Simulation summary

AlZn3 in P4/mmm, substitutional Ni impurity at the Zn site (next to 4 Al and 8 Zn), 1 in 24 | hybrid DFT (HSE06) (remark: doubtful) | substitutional energy -0.9 eV